Computed values

Within r²SCAN, tetragonal Sr₂Cu₄Ga₃Ge in No. 115 is found to have a ratio of absorption cross-section to particle volume for a small sphere suspended in water at wavelengths of 400 to 700 nm of 28 μm²/μm³ and a ratio of absorption cross-section to particle volume for a small sphere suspended in water at wavelengths of 700 to 1350 nm of 4.0 μm²/μm³.